Relaxed structures from a DFT study of the reaction N-H* + Cu(hfac)(vtms) → N-Cu(vtms)* + Hhfac (first ligand exchange; vtms = vinyltrimethylsilane) on β-Si3N4(0001) with 6.0 NH2 and 6.0 NH per nm²

They can include metastable forms, forms that only their symmetry keeps from distorting, and reference structures, such as a clean host or a free molecule. Many lattices were held, and may come from another functional. Learned potentials proposed many of the starting structures, and made any amorphous part.

A slab (10 C, 1 Cu, 6 F, 58 H, 69 N, 2 O and 46 Si atoms), relaxed in r2SCAN+rVV10 with the first 60 atoms held:
192
Lattice="13.1581 0 0 -6.5791 11.3953 0 0 0 27.5" pbc="T T F"
H 10.907 0.976 6
H 6.859 1.361 6
H 1.971 1.461 6
H 4.328 4.775 6
H 0.28 5.159 6
H 8.55 5.26 6
H -2.251 8.573 6
H 6.859 8.958 6
H 1.971 9.058 6
H 4.546 1.866 6.36
H -0.657 2.727 6.36
H 9.269 3.005 6.359
H -2.033 5.664 6.36
H 5.922 6.525 6.36
H 2.689 6.803 6.359
H 4.546 9.463 6.36
H -0.657 10.323 6.36
H -3.89 10.602 6.359
N 8.772 0 7.197
Si 10.487 0.212 7.197
Si 7.731 1.379 7.197
Si 1.52 2.207 7.197
N -0.203 2.392 7.197
N 4.609 2.426 7.197
N 8.752 2.779 7.197
N 2.193 3.798 7.197
Si 3.908 4.011 7.197
Si 1.152 5.177 7.197
Si 8.099 6.006 7.197
N -1.97 6.225 7.197
N 6.376 6.191 7.197
N 2.173 6.577 7.197
N -4.386 7.597 7.197
Si -2.672 7.809 7.197
Si 7.731 8.975 7.197
Si 1.52 9.804 7.197
N -0.203 9.989 7.197
N 4.609 10.023 7.197
N -4.406 10.375 7.197
N 4.386 0 8.649
N 10.985 1.02 8.649
N 1.97 1.372 8.649
N 6.783 1.406 8.649
Si 5.059 1.591 8.649
Si -1.152 2.42 8.649
Si 9.251 3.586 8.649
N -2.193 3.799 8.649
N 4.406 4.818 8.649
N 0.203 5.205 8.649
N 8.549 5.171 8.649
Si -1.52 5.389 8.649
Si 5.427 6.218 8.649
Si 2.672 7.384 8.649
N 4.386 7.597 8.649
N -2.173 8.617 8.649
N 1.97 8.969 8.649
N 6.782 9.003 8.649
Si 5.059 9.188 8.649
Si -1.152 10.017 8.649
Si -3.908 11.183 8.649
N 8.777 0 10.131
Si 10.496 0.199 10.105
Si 7.742 1.388 10.103
Si 1.501 2.21 10.097
N -0.224 2.39 10.099
N 4.625 2.415 10.095
N 8.762 2.794 10.098
N 2.189 3.798 10.125
Si 3.911 3.996 10.099
Si 1.157 5.19 10.1
Si 8.088 6.008 10.102
N -1.964 6.211 10.094
N 6.363 6.189 10.098
N 2.174 6.592 10.092
N -4.386 7.599 10.126
Si -2.665 7.798 10.1
Si 7.742 8.988 10.101
Si 1.506 9.804 10.104
N -0.218 9.992 10.088
N 4.617 10.007 10.091
N -4.399 10.392 10.095
Si 5.069 9.155 11.534
Si -1.166 10.013 11.544
Si -3.9 11.215 11.546
N 4.392 0.013 11.633
N 11.007 0.978 11.576
N 1.943 1.38 11.55
N 6.813 1.418 11.564
Si 5.094 1.594 11.557
Si -1.165 2.401 11.563
Si 9.244 3.61 11.556
N 4.403 4.795 11.552
N 0.211 5.22 11.554
N 8.539 5.188 11.56
Si -1.51 5.385 11.555
Si 5.407 6.195 11.551
Si 2.655 7.406 11.553
N 4.377 7.579 11.623
N -2.172 8.605 11.551
N 1.939 8.975 11.558
N 6.794 9.023 11.562
N 10.965 3.794 11.653
N 4.584 2.458 12.939
N 8.756 2.723 12.935
N -2.039 6.248 12.931
N 6.415 6.22 12.926
N 2.179 6.522 12.935
N -0.167 10.032 12.916
N 4.551 9.984 12.914
N -4.372 10.343 12.933
Si 10.492 0.157 13.023
Si 7.738 1.349 13.035
Si 1.541 2.213 13.012
N -0.164 2.432 12.957
Si 3.898 4.018 13.015
Si 1.147 5.166 13.011
Si 8.108 6.023 13.025
Si -2.686 7.829 13.014
Si 7.737 9.009 13.008
Si 1.517 9.799 13.041
N 2.19 3.802 13.165
N -4.4 7.62 13.172
N 2.213 11.384 13.191
H 4.189 1.821 13.631
H -0.444 3.197 13.58
H -2.451 5.622 13.624
H 2.944 6.472 13.61
H -3.6 10.282 13.599
H -0.524 10.667 13.63
H 9.416 2.851 13.695
H 4.311 9.366 13.683
H 5.952 6.545 13.768
H 11.93 1.437 14.339
N 6.763 1.289 14.447
N 2.14 1.398 14.403
N 4.313 4.912 14.43
N 0.134 5.086 14.41
N 8.636 5.19 14.446
N -2.23 8.708 14.427
N 11.162 0.785 14.515
H -0.532 5.839 14.532
H 1.74 7.992 14.53
N 1.854 8.995 14.501
H 1.822 0.46 14.6
H 8.221 4.273 14.567
H -1.245 8.911 14.551
N 6.888 9.222 14.568
H 6.111 2.031 14.653
H 5.281 4.985 14.71
H 6.267 8.439 14.807
H 2.64 9.298 15.057
H 10.493 1.198 15.154
H 2.182 1.962 15.241
H 3.746 4.684 15.238
H 7.663 9.054 15.217
H 7.18 0.889 15.276
H 0.63 4.9 15.273
H 8.429 5.741 15.275
H -2.621 8.328 15.281
Cu 5.824 10.622 15.651
O 6.244 6.765 15.974
O 4.442 9.07 15.957
H -3.35 10.459 15.97
H 0.567 1.202 16.531
H 3.6 0.534 16.861
F 5.975 4.207 16.996
C 5.591 6.556 17.008
C 4.064 8.495 17.008
C -3.298 10.888 16.974
C 0.306 0.285 17.067
H 11.412 0.964 17.26
H 7.724 8.392 17.308
F 2.607 10.371 17.289
C 12.133 0.167 17.425
H -2.496 10.362 17.505
C 4.535 7.303 17.559
C 6.043 5.301 17.789
F 1.807 8.42 17.801
C 2.922 9.174 17.8
Si -4.89 10.762 17.943
H 5.239 10.803 18.14
F 7.326 5.431 18.17
C 7.796 8.977 18.229
H 4.084 6.958 18.48
H 6.832 8.891 18.74
F 5.32 5.035 18.89
H -4.614 8.492 18.866
F 3.267 9.368 19.093
H 2.157 1.269 19.476
C 1.923 0.208 19.599
H 1.018 0.135 20.209
H -3.834 11.145 20.158

A slab (10 C, 1 Cu, 6 F, 58 H, 69 N, 2 O and 46 Si atoms), relaxed in r2SCAN+rVV10 with the first 60 atoms held:
192
Lattice="13.1581 0 0 -6.5791 11.3953 0 0 0 27.5" pbc="T T F"
H 10.907 0.976 6
H 6.859 1.361 6
H 1.971 1.461 6
H 4.328 4.775 6
H 0.28 5.159 6
H 8.55 5.26 6
H -2.251 8.573 6
H 6.859 8.958 6
H 1.971 9.058 6
H 4.546 1.866 6.36
H -0.657 2.727 6.36
H 9.269 3.005 6.359
H -2.033 5.664 6.36
H 5.922 6.525 6.36
H 2.689 6.803 6.359
H 4.546 9.463 6.36
H -0.657 10.323 6.36
H -3.89 10.602 6.359
N 8.772 0 7.197
Si 10.487 0.212 7.197
Si 7.731 1.379 7.197
Si 1.52 2.207 7.197
N -0.203 2.392 7.197
N 4.609 2.426 7.197
N 8.752 2.779 7.197
N 2.193 3.798 7.197
Si 3.908 4.011 7.197
Si 1.152 5.177 7.197
Si 8.099 6.006 7.197
N -1.97 6.225 7.197
N 6.376 6.191 7.197
N 2.173 6.577 7.197
N -4.386 7.597 7.197
Si -2.672 7.809 7.197
Si 7.731 8.975 7.197
Si 1.52 9.804 7.197
N -0.203 9.989 7.197
N 4.609 10.023 7.197
N -4.406 10.375 7.197
N 4.386 0 8.649
N 10.985 1.02 8.649
N 1.97 1.372 8.649
N 6.783 1.406 8.649
Si 5.059 1.591 8.649
Si -1.152 2.42 8.649
Si 9.251 3.586 8.649
N -2.193 3.799 8.649
N 4.406 4.818 8.649
N 0.203 5.205 8.649
N 8.549 5.171 8.649
Si -1.52 5.389 8.649
Si 5.427 6.218 8.649
Si 2.672 7.384 8.649
N 4.386 7.597 8.649
N -2.173 8.617 8.649
N 1.97 8.969 8.649
N 6.782 9.003 8.649
Si 5.059 9.188 8.649
Si -1.152 10.017 8.649
Si -3.908 11.183 8.649
N 8.772 -0.001 10.123
Si 10.491 0.203 10.102
Si 7.738 1.386 10.1
Si 1.504 2.208 10.1
N -0.221 2.393 10.095
N 4.618 2.412 10.096
N 8.758 2.791 10.092
N 2.193 3.799 10.129
Si 3.914 3.996 10.099
Si 1.161 5.192 10.1
Si 8.087 6.009 10.096
N -1.961 6.212 10.094
N 6.362 6.188 10.092
N 2.182 6.594 10.098
N -4.384 7.596 10.12
Si -2.665 7.798 10.099
Si 7.739 8.984 10.106
Si 1.508 9.804 10.105
N -0.217 9.989 10.091
N 4.617 10.011 10.098
N -4.401 10.389 10.095
Si 9.244 3.603 11.547
N 8.534 5.176 11.548
Si 5.417 6.205 11.55
N -2.17 8.603 11.549
N 4.384 0 11.648
N 10.975 1.011 11.555
N 1.948 1.376 11.555
N 6.798 1.417 11.555
Si 5.079 1.584 11.558
Si -1.17 2.406 11.554
N 4.411 4.8 11.553
N 0.217 5.218 11.554
Si -1.503 5.387 11.554
Si 2.669 7.411 11.56
N 4.391 7.594 11.647
N 1.959 8.981 11.561
N 6.803 8.998 11.563
Si 5.086 9.18 11.552
Si -1.161 10.006 11.551
Si -3.914 11.197 11.557
N 10.963 3.8 11.651
N -0.164 2.434 12.942
N 4.568 2.453 12.939
N 8.731 2.735 12.929
N 6.423 6.207 12.937
N -2.011 6.252 12.935
N 2.18 6.523 12.941
N -0.155 10.008 12.924
N 4.609 10.069 12.92
N -4.416 10.333 12.944
Si 10.484 0.215 13.026
Si 7.724 1.352 13.021
Si 1.533 2.211 13.012
Si 3.895 4.021 13.007
Si 1.147 5.166 13.013
Si 8.124 6.012 13.006
Si -2.678 7.826 13.01
Si 7.714 8.968 13.047
Si 1.537 9.808 13.043
N 8.784 0.002 13.167
N 2.192 3.799 13.178
N -4.379 7.596 13.153
H 4.157 1.819 13.625
H -0.463 3.174 13.583
H -2.424 5.621 13.622
H 2.931 6.484 13.631
H 6.067 6.88 13.614
H -3.659 10.288 13.629
H -0.519 10.635 13.64
H 9.434 2.808 13.656
H 4.759 9.549 13.778
N 6.746 1.286 14.434
N 2.097 1.388 14.424
H 11.868 1.488 14.447
N 4.349 4.914 14.43
N 0.139 5.083 14.419
N 8.671 5.178 14.426
N -2.238 8.717 14.425
N 11.011 0.95 14.495
H 5.348 5.066 14.521
H -0.518 5.843 14.547
H 1.704 8.022 14.542
N 6.806 8.892 14.518
N 1.867 9.021 14.529
H 1.793 0.433 14.567
H 6.081 2.017 14.63
H 8.253 4.271 14.597
H -1.253 8.896 14.58
H 7.281 8.155 15.041
H 2.727 9.232 15.015
H 10.321 1.383 15.091
H 7.159 0.886 15.265
H 2.02 1.933 15.274
H 3.972 4.489 15.271
H 0.653 4.904 15.272
H 8.618 5.749 15.262
H -2.68 8.375 15.27
Cu 6.32 10.148 15.737
H 5.542 7.314 16.177
H -3.538 10.383 16.19
O 6.222 6.608 16.444
O 4.072 7.936 16.486
H 0.129 1.029 16.688
F 6.675 3.814 16.781
H 3.367 0.577 16.865
H 11.064 0.042 16.954
F 1.352 6.712 16.956
C -3.466 10.941 17.128
C 0.061 0.06 17.194
C 5.653 5.851 17.343
C 3.641 7.134 17.319
C 5.366 10.919 17.318
H -2.62 10.53 17.691
C 6.546 4.704 17.779
C 4.391 6.03 17.829
C 2.193 7.323 17.809
H 7.803 8.393 17.782
F 1.869 8.609 17.881
H 5.179 10.066 17.969
F 7.768 5.148 18.095
Si -5.024 10.831 18.148
H 3.987 5.364 18.576
C 7.832 9.053 18.655
F 6.041 4.064 18.84
F 2.008 6.771 19.025
H 6.893 8.93 19.204
H -4.52 8.704 19.308
H 1.847 1.564 19.406
C 1.732 0.509 19.675
H 2.612 0.219 20.258
H 0.855 0.427 20.323

A slab (10 C, 1 Cu, 6 F, 58 H, 69 N, 2 O and 46 Si atoms), relaxed in r2SCAN+rVV10 with the first 60 atoms held:
192
Lattice="13.1581 0 0 -6.5791 11.3953 0 0 0 27.5" pbc="T T F"
H 10.907 0.976 6
H 6.859 1.361 6
H 1.971 1.461 6
H 4.328 4.775 6
H 0.28 5.159 6
H 8.55 5.26 6
H -2.251 8.573 6
H 6.859 8.958 6
H 1.971 9.058 6
H 4.546 1.866 6.36
H -0.657 2.727 6.36
H 9.269 3.005 6.359
H -2.033 5.664 6.36
H 5.922 6.525 6.36
H 2.689 6.803 6.359
H 4.546 9.463 6.36
H -0.657 10.323 6.36
H -3.89 10.602 6.359
N 8.772 0 7.197
Si 10.487 0.212 7.197
Si 7.731 1.379 7.197
Si 1.52 2.207 7.197
N -0.203 2.392 7.197
N 4.609 2.426 7.197
N 8.752 2.779 7.197
N 2.193 3.798 7.197
Si 3.908 4.011 7.197
Si 1.152 5.177 7.197
Si 8.099 6.006 7.197
N -1.97 6.225 7.197
N 6.376 6.191 7.197
N 2.173 6.577 7.197
N -4.386 7.597 7.197
Si -2.672 7.809 7.197
Si 7.731 8.975 7.197
Si 1.52 9.804 7.197
N -0.203 9.989 7.197
N 4.609 10.023 7.197
N -4.406 10.375 7.197
N 4.386 0 8.649
N 10.985 1.02 8.649
N 1.97 1.372 8.649
N 6.783 1.406 8.649
Si 5.059 1.591 8.649
Si -1.152 2.42 8.649
Si 9.251 3.586 8.649
N -2.193 3.799 8.649
N 4.406 4.818 8.649
N 0.203 5.205 8.649
N 8.549 5.171 8.649
Si -1.52 5.389 8.649
Si 5.427 6.218 8.649
Si 2.672 7.384 8.649
N 4.386 7.597 8.649
N -2.173 8.617 8.649
N 1.97 8.969 8.649
N 6.782 9.003 8.649
Si 5.059 9.188 8.649
Si -1.152 10.017 8.649
Si -3.908 11.183 8.649
N 8.777 0 10.129
Si 10.496 0.198 10.104
Si 7.742 1.388 10.103
Si 1.501 2.21 10.097
N -0.224 2.39 10.098
N 4.625 2.415 10.095
N 8.763 2.793 10.098
N 2.189 3.798 10.123
Si 3.911 3.996 10.099
Si 1.157 5.19 10.1
Si 8.088 6.008 10.102
N -1.964 6.211 10.093
N 6.362 6.19 10.097
N 2.174 6.592 10.092
N -4.386 7.599 10.126
Si -2.665 7.798 10.1
Si 7.742 8.988 10.101
Si 1.506 9.804 10.105
N -0.218 9.991 10.088
N 4.617 10.006 10.092
N -4.4 10.392 10.095
N 1.944 1.38 11.549
Si 5.069 9.154 11.534
Si -1.165 10.012 11.544
Si -3.9 11.215 11.545
N 4.393 0.012 11.632
N 11.008 0.977 11.576
N 6.813 1.418 11.563
Si 5.094 1.594 11.557
Si -1.165 2.4 11.563
Si 9.244 3.61 11.556
N 4.402 4.795 11.552
N 0.211 5.22 11.554
N 8.54 5.189 11.56
Si -1.51 5.385 11.555
Si 5.408 6.194 11.551
Si 2.655 7.406 11.553
N 4.378 7.578 11.623
N -2.173 8.605 11.551
N 1.941 8.975 11.559
N 6.794 9.023 11.562
N 10.965 3.793 11.652
N 4.585 2.459 12.938
N 8.754 2.723 12.935
N -2.039 6.249 12.93
N 6.416 6.216 12.927
N 2.176 6.524 12.937
N -0.166 10.028 12.917
N 4.55 9.982 12.914
N -4.371 10.343 12.931
Si 10.492 0.156 13.021
Si 7.737 1.349 13.035
Si 1.542 2.213 13.012
N -0.164 2.429 12.958
Si 3.897 4.018 13.016
Si 1.146 5.167 13.012
Si 8.108 6.022 13.026
Si -2.688 7.829 13.014
Si 7.737 9.011 13.008
Si 1.518 9.798 13.043
N 2.189 3.802 13.164
N 8.757 7.621 13.173
N 2.213 11.385 13.186
H 4.196 1.823 13.634
H -0.444 3.194 13.581
H -2.446 5.623 13.626
H 2.934 6.482 13.618
H -3.601 10.285 13.6
H -0.526 10.655 13.634
H 9.406 2.86 13.7
H 4.309 9.364 13.682
H 5.956 6.544 13.769
H 11.93 1.433 14.333
N 6.764 1.285 14.448
N 2.14 1.395 14.402
N 4.312 4.911 14.432
N 0.132 5.081 14.411
N 8.64 5.188 14.445
N -2.232 8.71 14.427
N 11.164 0.779 14.515
H -0.531 5.834 14.544
N 1.858 9.005 14.509
H 1.819 0.459 14.6
H 8.216 4.276 14.571
H 1.731 8.005 14.56
H -1.246 8.904 14.559
N 6.885 9.228 14.566
H 6.118 2.029 14.665
H 5.28 4.985 14.713
H 6.259 8.449 14.801
H 2.638 9.312 15.074
H 10.496 1.199 15.152
H 2.191 1.957 15.241
H 3.744 4.686 15.24
H 7.656 9.051 15.219
H 7.176 0.871 15.272
H 0.624 4.877 15.272
H 8.439 5.742 15.273
H -2.636 8.342 15.28
Cu 5.831 10.634 15.648
O 6.274 6.772 15.949
O 4.45 9.063 15.984
H -3.336 10.487 15.976
H 0.575 1.213 16.533
H 3.613 0.558 16.877
F 6.032 4.201 16.966
C 5.645 6.549 16.996
C 4.099 8.473 17.036
C -3.285 10.911 16.983
C 0.316 0.297 17.071
H 11.421 0.972 17.259
H 7.742 8.41 17.321
C 12.143 0.176 17.425
F 2.634 10.336 17.374
H -2.485 10.383 17.514
C 4.591 7.281 17.57
C 6.131 5.295 17.757
F 1.856 8.37 17.862
C 2.967 9.133 17.859
Si -4.878 10.782 17.95
F 7.43 5.426 18.082
H 5.249 10.811 18.139
C 7.812 8.997 18.242
H 4.162 6.926 18.498
H 6.847 8.91 18.752
F 5.457 5.027 18.887
H -4.599 8.514 18.881
F 3.329 9.306 19.15
H 2.176 1.292 19.481
C 1.938 0.231 19.604
H 1.034 0.163 20.215
H -3.82 11.166 20.164

A slab (10 C, 1 Cu, 6 F, 58 H, 69 N, 2 O and 46 Si atoms), relaxed in r2SCAN+rVV10 with the first 60 atoms held:
192
Lattice="13.1581 0 0 -6.5791 11.3953 0 0 0 27.5" pbc="T T F"
H 10.907 0.976 6
H 6.859 1.361 6
H 1.971 1.461 6
H 4.328 4.775 6
H 0.28 5.159 6
H 8.55 5.26 6
H -2.251 8.573 6
H 6.859 8.958 6
H 1.971 9.058 6
H 4.546 1.866 6.36
H -0.657 2.727 6.36
H 9.269 3.005 6.359
H -2.033 5.664 6.36
H 5.922 6.525 6.36
H 2.689 6.803 6.359
H 4.546 9.463 6.36
H -0.657 10.323 6.36
H -3.89 10.602 6.359
N 8.772 0 7.197
Si 10.487 0.212 7.197
Si 7.731 1.379 7.197
Si 1.52 2.207 7.197
N -0.203 2.392 7.197
N 4.609 2.426 7.197
N 8.752 2.779 7.197
N 2.193 3.798 7.197
Si 3.908 4.011 7.197
Si 1.152 5.177 7.197
Si 8.099 6.006 7.197
N -1.97 6.225 7.197
N 6.376 6.191 7.197
N 2.173 6.577 7.197
N -4.386 7.597 7.197
Si -2.672 7.809 7.197
Si 7.731 8.975 7.197
Si 1.52 9.804 7.197
N -0.203 9.989 7.197
N 4.609 10.023 7.197
N -4.406 10.375 7.197
N 4.386 0 8.649
N 10.985 1.02 8.649
N 1.97 1.372 8.649
N 6.783 1.406 8.649
Si 5.059 1.591 8.649
Si -1.152 2.42 8.649
Si 9.251 3.586 8.649
N -2.193 3.799 8.649
N 4.406 4.818 8.649
N 0.203 5.205 8.649
N 8.549 5.171 8.649
Si -1.52 5.389 8.649
Si 5.427 6.218 8.649
Si 2.672 7.384 8.649
N 4.386 7.597 8.649
N -2.173 8.617 8.649
N 1.97 8.969 8.649
N 6.782 9.003 8.649
Si 5.059 9.188 8.649
Si -1.152 10.017 8.649
Si -3.908 11.183 8.649
N 8.777 0 10.129
Si 10.496 0.198 10.105
Si 7.742 1.388 10.103
Si 1.501 2.21 10.097
N -0.224 2.39 10.098
N 4.625 2.415 10.095
N 8.763 2.793 10.098
N 2.189 3.798 10.123
Si 3.911 3.996 10.099
Si 1.157 5.19 10.1
Si 8.088 6.008 10.102
N -1.964 6.211 10.093
N 6.362 6.19 10.097
N 2.174 6.592 10.092
N -4.386 7.599 10.126
Si -2.665 7.798 10.1
Si 7.742 8.988 10.101
Si 1.506 9.804 10.104
N -0.218 9.992 10.088
N 4.617 10.006 10.092
N -4.4 10.392 10.095
N 1.943 1.38 11.55
Si 5.069 9.154 11.534
Si -1.166 10.012 11.544
Si -3.9 11.215 11.546
N 4.392 0.012 11.632
N 11.008 0.977 11.576
N 6.813 1.418 11.563
Si 5.094 1.594 11.558
Si -1.165 2.4 11.563
Si 9.244 3.61 11.556
N 4.402 4.795 11.552
N 0.211 5.22 11.554
N 8.54 5.188 11.56
Si -1.509 5.385 11.555
Si 5.408 6.195 11.551
Si 2.655 7.406 11.554
N 4.377 7.578 11.623
N -2.172 8.605 11.551
N 1.94 8.975 11.559
N 6.794 9.023 11.563
N 10.965 3.793 11.652
N 4.584 2.459 12.938
N 8.755 2.722 12.934
N -2.038 6.249 12.931
N 6.416 6.217 12.927
N 2.177 6.523 12.937
N -0.167 10.029 12.917
N 4.55 9.982 12.915
N -4.372 10.342 12.932
Si 10.492 0.156 13.022
Si 7.737 1.349 13.035
Si 1.542 2.213 13.013
N -0.164 2.43 12.958
Si 3.897 4.018 13.016
Si 1.146 5.167 13.012
Si 8.108 6.022 13.026
Si -2.687 7.829 13.014
Si 7.736 9.009 13.009
Si 1.517 9.799 13.043
N 2.189 3.802 13.164
N 8.757 7.62 13.173
N 2.213 11.385 13.188
H 4.194 1.822 13.633
H -0.444 3.194 13.582
H -2.446 5.622 13.626
H 2.936 6.478 13.617
H -3.602 10.284 13.6
H -0.526 10.659 13.633
H 9.407 2.86 13.699
H 4.303 9.364 13.681
H 5.955 6.547 13.768
H 11.928 1.435 14.339
N 6.764 1.288 14.448
N 2.14 1.396 14.402
N 4.312 4.911 14.432
N 0.132 5.082 14.411
N 8.637 5.187 14.447
N -2.232 8.709 14.427
N 11.162 0.78 14.517
H -0.531 5.835 14.543
N 1.858 9.003 14.506
H 1.82 0.459 14.601
H 8.213 4.275 14.571
H 1.736 8.001 14.555
H -1.246 8.906 14.559
N 6.884 9.223 14.567
H 6.116 2.032 14.662
H 5.281 4.99 14.708
H 6.255 8.447 14.8
H 2.636 9.313 15.07
H 10.492 1.196 15.154
H 2.191 1.959 15.24
H 3.752 4.679 15.242
H 7.654 9.045 15.221
H 7.178 0.879 15.274
H 0.625 4.881 15.272
H 8.434 5.741 15.275
H -2.633 8.338 15.28
Cu 5.827 10.629 15.648
O 6.26 6.764 15.967
O 4.448 9.06 15.97
H -3.323 10.492 15.979
H 0.58 1.199 16.531
H 3.606 0.566 16.882
F 5.958 4.197 17.014
C 5.627 6.554 17.014
C 4.087 8.483 17.026
C -3.281 10.916 16.986
C 0.318 0.284 17.068
H 11.428 0.971 17.263
H 7.793 8.387 17.301
F 2.633 10.358 17.333
C 12.145 0.17 17.427
H -2.477 10.396 17.519
C 4.574 7.297 17.577
C 6.1 5.301 17.786
F 1.829 8.399 17.809
C 2.945 9.153 17.827
Si -4.876 10.767 17.946
F 7.407 5.404 18.084
H 5.248 10.807 18.142
C 7.828 8.976 18.223
H 4.14 6.953 18.507
H 6.849 8.876 18.702
F 5.441 5.068 18.933
H -4.596 8.502 18.884
F 3.283 9.325 19.124
H 2.138 1.271 19.498
C 1.927 0.203 19.609
H 1.026 0.105 20.222
H -3.819 11.151 20.161

A slab (10 C, 1 Cu, 6 F, 58 H, 69 N, 2 O and 46 Si atoms), relaxed in r2SCAN+rVV10 with the first 60 atoms held:
192
Lattice="13.1581 0 0 -6.5791 11.3953 0 0 0 27.5" pbc="T T F"
H 10.907 0.976 6
H 6.859 1.361 6
H 1.971 1.461 6
H 4.328 4.775 6
H 0.28 5.159 6
H 8.55 5.26 6
H -2.251 8.573 6
H 6.859 8.958 6
H 1.971 9.058 6
H 4.546 1.866 6.36
H -0.657 2.727 6.36
H 9.269 3.005 6.359
H -2.033 5.664 6.36
H 5.922 6.525 6.36
H 2.689 6.803 6.359
H 4.546 9.463 6.36
H -0.657 10.323 6.36
H -3.89 10.602 6.359
N 8.772 0 7.197
Si 10.487 0.212 7.197
Si 7.731 1.379 7.197
Si 1.52 2.207 7.197
N -0.203 2.392 7.197
N 4.609 2.426 7.197
N 8.752 2.779 7.197
N 2.193 3.798 7.197
Si 3.908 4.011 7.197
Si 1.152 5.177 7.197
Si 8.099 6.006 7.197
N -1.97 6.225 7.197
N 6.376 6.191 7.197
N 2.173 6.577 7.197
N -4.386 7.597 7.197
Si -2.672 7.809 7.197
Si 7.731 8.975 7.197
Si 1.52 9.804 7.197
N -0.203 9.989 7.197
N 4.609 10.023 7.197
N -4.406 10.375 7.197
N 4.386 0 8.649
N 10.985 1.02 8.649
N 1.97 1.372 8.649
N 6.783 1.406 8.649
Si 5.059 1.591 8.649
Si -1.152 2.42 8.649
Si 9.251 3.586 8.649
N -2.193 3.799 8.649
N 4.406 4.818 8.649
N 0.203 5.205 8.649
N 8.549 5.171 8.649
Si -1.52 5.389 8.649
Si 5.427 6.218 8.649
Si 2.672 7.384 8.649
N 4.386 7.597 8.649
N -2.173 8.617 8.649
N 1.97 8.969 8.649
N 6.782 9.003 8.649
Si 5.059 9.188 8.649
Si -1.152 10.017 8.649
Si -3.908 11.183 8.649
N 8.772 0 10.126
Si 10.492 0.201 10.1
Si 7.738 1.39 10.101
Si 1.505 2.206 10.102
N -0.219 2.39 10.093
N 4.617 2.413 10.096
N 8.759 2.792 10.093
N 2.192 3.796 10.127
Si 3.911 3.998 10.103
Si 1.158 5.187 10.101
Si 8.091 6.007 10.101
N -1.96 6.211 10.093
N 6.362 6.194 10.101
N 2.179 6.589 10.094
N -4.385 7.599 10.122
Si -2.664 7.795 10.099
Si 7.74 8.987 10.096
Si 1.504 9.807 10.099
N -0.221 9.991 10.094
N 4.618 10.01 10.092
N -4.401 10.392 10.099
N 8.554 5.184 11.548
Si 5.071 9.179 11.548
N 10.995 0.999 11.554
N 1.949 1.378 11.561
N 6.795 1.417 11.555
Si 5.077 1.585 11.557
Si -1.163 2.407 11.555
Si 9.247 3.604 11.553
N -2.192 3.794 11.642
N 4.396 4.804 11.561
N 0.216 5.217 11.554
Si -1.504 5.38 11.553
Si 5.412 6.203 11.556
Si 2.661 7.403 11.552
N 4.381 7.595 11.645
N -2.169 8.598 11.551
N 1.951 8.976 11.55
N 6.794 9.01 11.552
Si -1.166 10.003 11.556
Si -3.917 11.201 11.563
N 4.382 -0.001 11.655
N -0.161 2.421 12.937
N 4.573 2.455 12.942
N 8.749 2.728 12.933
N -2.011 6.242 12.935
N 6.428 6.192 12.931
N 2.166 6.525 12.933
N -0.16 10.012 12.936
N 4.547 10.041 12.935
Si 10.472 0.231 13.016
Si 7.723 1.364 13.02
Si 1.532 2.213 13.023
Si 3.891 4.016 13.021
Si 1.136 5.164 13.022
Si 8.122 5.989 13.025
Si -2.673 7.811 13.01
Si 7.752 8.942 12.996
Si 1.532 9.808 13.015
N -4.415 10.326 12.955
N 8.772 0 13.17
N 2.188 3.805 13.177
N 8.776 7.584 13.157
H 4.164 1.821 13.63
H 9.498 2.695 13.627
H -0.503 3.099 13.621
H -2.431 5.614 13.623
H 4.065 9.414 13.585
H -3.643 10.257 13.621
H -0.496 10.69 13.623
H 2.869 6.587 13.665
H 5.879 6.148 13.784
H 6.02 9.749 14.216
N 10.921 1.121 14.423
N 6.73 1.272 14.426
N 2.095 1.392 14.429
N 0.142 5.091 14.428
N 8.678 5.184 14.434
H 6.146 8.161 14.4
N -2.245 8.717 14.407
N 2.107 8.979 14.408
N 6.711 9.014 14.425
N 4.39 4.858 14.463
H 1.802 0.44 14.599
H 11.899 1.341 14.552
H 6.057 2.005 14.597
H 8.39 4.228 14.586
H -0.529 5.833 14.572
H 1.741 8.062 14.619
H -1.267 8.929 14.551
H 5.285 4.585 14.854
H 3.704 4.853 15.208
H 2.21 9.531 15.249
H 10.495 0.801 15.283
H 7.216 1.015 15.276
H 2.112 1.941 15.277
H 0.63 4.865 15.286
H 8.586 5.739 15.279
H -2.688 8.409 15.262
H -2.577 10.98 15.572
Cu 6.89 9.079 16.404
F 2.302 6.691 16.542
O 4.859 8.458 16.54
O 7.284 6.921 16.629
C -2.381 11.187 16.625
F 6.791 3.853 16.722
H 4.051 0.865 16.791
H -1.321 10.977 16.805
H -3.552 7.822 16.979
H 0.979 0.028 17.117
C 4.462 7.464 17.182
C 6.53 6.155 17.264
C 2.95 7.425 17.487
F 2.403 8.646 17.485
C -5.266 10.46 17.512
C 5.188 6.348 17.614
C 7.133 4.787 17.651
F 8.466 4.827 17.699
H -1.973 8.181 17.715
C -3.051 8.361 17.788
Si -3.429 10.198 17.811
H 4.685 5.587 18.195
C 6.96 9.735 18.253
H 5.958 10.113 18.451
F 2.672 6.857 18.672
H -3.391 7.894 18.719
F 6.689 4.333 18.836
H 7.279 8.913 18.895
C -3.066 10.84 19.536
H 3.285 0.511 19.623
H -2.008 10.707 19.783
H -3.655 10.311 20.29
